rev-vdW-DF2//r²SCAN+rVV10 run on bare TiN(100), Mo(CO)6 adsorbed on a full inhibitor layer of diethyl sulfide (bound by Et2S → C2H5S* + C2H5*; 2.2 per nm²), less one molecule per cell,, 1.78 nm² cell (remark: not checked against measurements; the inhibitors move aside, over an unknown barrier) finished: molecular adsorption energy (negative if bound) = -0.78 eV
transition-state theory on r²SCAN+rVV10 run on bare Cu(110), bis(ethylcyclopentadienyl)ruthenium adsorbed on a full inhibitor layer of (dimethylamino)trimethylsilane (bound by SiMe3(NMe2) → SiC5H14N* + ½ H2; 1.9 per nm²), less one molecule per cell,, 1.08 nm² cell (remark: not checked against measurements; with estimated vibrations) finished: Arrhenius activation energy of molecular desorption (250 °C) = 1.50 eV, log10 of the prefactor of molecular desorption in s⁻¹ (250 °C) = 17.7, log10 of the rate constant of molecular desorption in s⁻¹ (150 °C) = -0.2, log10 of the rate constant of molecular desorption in s⁻¹ (250 °C) = 3.2, log10 of the rate constant of molecular desorption in s⁻¹ (350 °C) = 5.5
transition-state theory on rev-vdW-DF2//r²SCAN+rVV10 run on hydroxylated wurtzite ZnO(0001) (5.6 bridging OH/nm²), reaction O-H* + HfCl4 → O-HfCl3* + HCl at a full inhibitor layer of (dimethylamino)trimethylsilane (bound by SiMe3(NMe2) + H* → SiC3H9* + C2H7N; 2.8 per nm²), 1.44 nm² periodic slab, gas held at 10 Pa (remark: not checked against measurements; a surface atom is drawn up, over an unknown barrier; from a constrained structure, not a true saddle; other bonds change too; the polar slab has an unscreened field; the top may be a constrained point on the way into the layer; with estimated vibrations) finished: log10 of the rate constant of the reaction from the adsorbed state in s⁻¹ (250 °C) = 4.6
r²SCAN+rVV10 run on bare cubic TaN(100), distorted, reaction HfCl4 → HfCl3* + Cl* at a full inhibitor layer of acetic acid (bound by AcOH → C2H3O2* + ½ H2; 5.2 per nm²), 1.54 nm² cell (remark: not checked against measurements; its electronic state is in doubt; the ideal slab's distortion is peculiar to this cell) finished: activation barrier (from the adsorbed state) = 1.59 eV
ωB97M-V//r²SCAN+rVV10 run on β-Si3N4(0001) with 6.0 OH and 6.0 NH per nm², carrying the product of O-H* + Ru(cymene)(chd) → O-Ru(cymene)(chd·H)*, reaction Ru(cymene)(chd·H)* + H2 → RuH(cymene)* + chd·H2, slab cell with a surface area of 1.50 nm² (remark: not checked against measurements; the slab has a lower form) finished: reaction energy (from the separated reactants to the adsorbed products) = -0.41 eV, reaction energy (from the separated reactants to the separated products) = 0.12 eV, reaction energy (from the separated reactants to the separated products, with the surface annealed) = 0.01 eV, desorption energy of the gaseous product = 0.53 eV
transition-state theory on HSE06-D3(BJ)//r²SCAN+rVV10 run on OH/H-terminated Si(100)-(2×1) (one of each per dimer, all OH on the same side of the dimer row), reaction O-H* + Hf(NEtMe)4 → O-Hf(NEtMe)3* + HNEtMe (Hf(NEtMe)4 = tetrakis(ethylmethylamido)hafnium), 1.18 nm² periodic slab, gas held at 10 Pa (remark: r2SCAN+rVV10 missed its lab check on sticking probabilities; an upper limit; no saddle was found) finished: log10 of the reaction probability per collision (250 °C) = 0.0
HSE06-D3(BJ)//r²SCAN+rVV10 run on amorphous Al2O3 with 7.2×10¹⁴ OH/cm², reaction O-H* + MoCl5 → O-MoCl4* + HCl at a full inhibitor layer of octylphosphonic acid (bound by OctPO3H2 → OctPO3H2*; 4.5 per nm²), slab cell with a surface area of 1.11 nm² (remark: not checked against measurements; from a constrained structure, not a true saddle; one patch of a glass that a learned potential made; the reference layer relaxed to a lower form; the slab has a lower form) finished: transition-state energy (relative to the separated reactants) = 4.77 eV, activation barrier (from the adsorbed state) = 5.38 eV, shift of the transition-state energy by the inhibitor (inhibited less uninhibited surface, each at its best site) = 6.21 eV
transition-state theory on rev-vdW-DF2//r²SCAN+rVV10 run on Mo(110)-(2×1)-O (0.5 ML, threefold hollow sites), reaction [C4H9S]* + Ru(tmm)(CO)3 → [C4H9S]Ru(tmm)(CO)2* + CO (Ru(tmm)(CO)3 = tricarbonyl(trimethylenemethane)ruthenium) at a full inhibitor layer of butanethiol (bound by BuSH → C4H9S* + ½ H2; 5.0 per nm²), less one molecule per cell,, 1.82 nm² periodic slab, gas held at 10 Pa (remark: not checked against measurements; a higher saddle may lie on the way; an unconfirmed saddle; the reference layer relaxed to a lower form; with estimated vibrations) finished: log10 of the net rate per site in s⁻¹, ignoring competing reactions (150 °C) = -25.0, log10 of the net rate per site in s⁻¹, ignoring competing reactions (250 °C) = -20.5, log10 of the net rate per site in s⁻¹, ignoring competing reactions (350 °C) = -17.4
rev-vdW-DF2//r²SCAN+rVV10 run on amorphous MoO3 with 4.1 OH per nm² (a model of molybdenum's native oxide), carrying the product of O-H* + Ru(EtCp)(NC4H4) → O-Ru(EtCp)* + pyrrole, reaction Ru(EtCp)* + H2 → RuH* + EtCpH, slab cell with a surface area of 1.46 nm² (remark: not checked against measurements; from a constrained structure, not a true saddle; one patch of a glass that a learned potential made; the precursor's own reaction is doubtful) finished: activation barrier (from the adsorbed state) = 0.50 eV, transition-state energy (relative to the separated reactants) = 0.40 eV
transition-state theory on HSE06-D3(BJ)//r²SCAN+rVV10 run on wz-CoO(0001) with 5.7 bridging OH nm⁻², as a model of the native oxide on cobalt, reaction Mo(C6H6)2 → Mo(C6H6)* + C6H6, 1.40 nm² periodic slab, gas held at 10 Pa (remark: r2SCAN+rVV10 missed its lab check on sticking probabilities; a lower path may exist; a structure isn't fully relaxed) finished: log10 of the reaction probability per collision (250 °C) = -7.4
transition-state theory on HSE06-D3(BJ)//r²SCAN+rVV10 run on amino-functionalized HfO2(001) (monoclinic phase, μ-NH2 coverage 3.8/nm², μ-OH coverage 3.8/nm²), reaction N-H* + HfCl4 → N-HfCl3* + HCl, 1.06 nm² periodic slab, gas held at 10 Pa (remark: r2SCAN+rVV10 missed its lab check on sticking probabilities; the slab has a lower form; with estimated vibrations) finished: log10 of the rate constant of the reaction from the adsorbed state in s⁻¹ (250 °C) = -0.3
optB88-vdW//r²SCAN+rVV10 run on clean ruthenium (0001) surface, reaction [C2H5S]* + Ru(tmm)(CO)3 → [C2H5S]Ru(tmm)(CO)2* + CO (Ru(tmm)(CO)3 = tricarbonyl(trimethylenemethane)ruthenium) at a full inhibitor layer of diethyl disulfide (bound by Et2S2 → 2 C2H5S*; 2.5 per nm²), slab cell with a surface area of 1.57 nm² (remark: not checked against measurements; from a constrained structure, not a true saddle) finished: transition-state energy (relative to the separated reactants) = 2.65 eV, activation barrier (from the adsorbed state) = 3.16 eV
transition-state theory on optB88-vdW//r²SCAN+rVV10 run on amorphous SiO2 with 4.1×10¹⁴ OH/cm², reaction C2F3O2* + H2O → CF3COOH + OH* at a full inhibitor layer of CF3COOH (bound by CF3COOH + OH* → C2O2F3* + H2O; 3.4 per nm²), 1.45 nm² periodic slab, gas held at 10 Pa (remark: r2SCAN+rVV10 missed its lab check on layers' densities and losses; one patch of a glass that a learned potential made; the slab has a lower form; with estimated vibrations) finished: Arrhenius activation energy of desorption of the gaseous product (250 °C) = 0.86 eV, log10 of the rate constant of desorption of the gaseous product in s⁻¹ (250 °C) = 9.0
optB88-vdW//r²SCAN+rVV10 run on bare W(110), reaction MoO2Cl2 → MoO2Cl2* (between the inhibitors) at a full inhibitor layer of butanethiol (bound by BuSH → C4H9S* + ½ H2; 6.1 per nm²), less one molecule per cell,, 1.48 nm² cell (remark: not checked against measurements; the inhibitors move aside, over an unknown barrier; the reference layer relaxed to a lower form) finished: reaction energy (from the separated reactants to the adsorbed products) = -4.09 eV
transition-state theory on r²SCAN+rVV10 (no better than guessing on published processes) run on Si(100)-(2×1), with one NH2 and one H on each dimer, and every NH2 on the same side of the row versus amorphous SiO2 with 4.1 OH per nm², initial uptake of RuO4 with no inhibitor, 10 Pa precursor partial pressure (remark: this method missed its lab check on sticking probabilities; first steps on ideal surfaces, not a film's selectivity; one patch of a glass that a learned potential made; the limits are for a further step that takes 1 s or no time; the slab has a lower form; this approach missed its lab check on selectivity) finished: lower limit of log10 of the uptake rate on nitrided Si over that on SiO2 (150 °C) = 11.3, lower limit of log10 of the uptake rate on nitrided Si over that on SiO2 (250 °C) = 10.0, lower limit of log10 of the uptake rate on nitrided Si over that on SiO2 (350 °C) = 9.0, upper limit of log10 of the uptake rate on nitrided Si over that on SiO2 (150 °C) = 23.4, upper limit of log10 of the uptake rate on nitrided Si over that on SiO2 (250 °C) = 22.0, upper limit of log10 of the uptake rate on nitrided Si over that on SiO2 (350 °C) = 21.1
r²SCAN+rVV10 run on Cu2O(100) with 5.6 bridging OH/nm² standing in for copper's native oxide, carrying the product of the reaction O-H* + MoO2Br2 → O-MoO2Br* + HBr, reaction MoO2Br* + H2 → MoHOBr(OH)*, slab cell with a surface area of 1.43 nm² finished: Bader charge of the reacting Mo atom at the transition state = 2.42 e, Bader charge of the reacting O atom at the transition state = -0.97 e
transition-state theory on HSE06-D3(BJ)//r²SCAN+rVV10 run on Si0.5Ge0.5(100) terminated with OH on the Si atom and H on the Ge atom of every dimer, on alternate sides of the row, reaction Ge-H* + Ru(EtCp)2 → Ge-Ru(EtCp)* + EtCpH (Ru(EtCp)2 = bis(ethylcyclopentadienyl)ruthenium) at a full inhibitor layer of (dimethylamino)trimethylsilane (bound by SiMe3(NMe2) + H* → SiC3H9* + C2H7N; 3.3 per nm²), 1.22 nm² periodic slab, gas held at 10 Pa (remark: not checked against measurements; a structure isn't fully relaxed; from a constrained structure, not a true saddle; one random arrangement of the alloy; with estimated vibrations) finished: Arrhenius activation energy of the reaction from the adsorbed state (250 °C) = 6.67 eV, log10 of the rate constant of the reaction from the adsorbed state in s⁻¹ (250 °C) = -50.7, log10 of the reaction probability per collision (250 °C) = -64.5
optB88-vdW//r²SCAN+rVV10 run on clean cobalt (0001) surface, dicarbonyl(cyclopentadienyl)cobalt adsorbed on a full inhibitor layer of acetylacetone (enol) (bound by Hacac → C5H7O2* + ½ H2; 2.7 per nm²), less one molecule per cell,, slab cell with a surface area of 1.47 nm² (remark: not checked against measurements) finished: molecular adsorption energy (negative if bound) = -2.10 eV
r²SCAN+rVV10 run on amorphous TiO2 with 4.1 OH/nm², functionalized by O-H* + MoOCl4 → O-MoOCl3* + HCl, reaction MoOCl3* + H2 → MoHOCl2* + HCl, slab cell with a surface area of 1.46 nm² (remark: an unconfirmed saddle; one patch of a glass that a learned potential made) finished: Bader charge of the reacting Ti atom at the transition state = 2.34 e, Bader charge of the reacting Mo atom at the transition state = 2.46 e, Bader charge of the reacting Cl atom at the transition state = -0.50 e
transition-state theory on r²SCAN+rVV10 run on La2O3(0001) (hexagonal, hydroxylated, 10.0 OH/nm²), reaction Ru(tmm)(CO)3 → Ru(tmm)(CO)2* + CO (Ru(tmm)(CO)3 = tricarbonyl(trimethylenemethane)ruthenium) at a full inhibitor layer of aniline (bound by aniline + OH* → C6H6N* + H2O; 3.3 per nm²), 1.20 nm² periodic slab, gas held at 10 Pa (remark: not checked against measurements; from a constrained structure, not a true saddle; the final products' energy is unknown; the slab has a lower form; the surface has many forms, and lower ones may exist; with estimated vibrations) finished: log10 of the net rate per site in s⁻¹, ignoring competing reactions (150 °C) = -39.3, log10 of the net rate per site in s⁻¹, ignoring competing reactions (250 °C) = -32.0, log10 of the net rate per site in s⁻¹, ignoring competing reactions (350 °C) = -27.1
r²SCAN+rVV10 run on clean platinum (111) surface, reaction C4H9S* → C4H8 + SH* at a full inhibitor layer of butanethiol (bound by BuSH → C4H9S* + ½ H2; 5.4 per nm²), slab cell with a surface area of 1.67 nm² (remark: the reference surface relaxed to a lower form) finished: Bader charge of the reacting S atom at the transition state = -0.24 e, Bader charge of the reacting H atom at the transition state = 0.16 e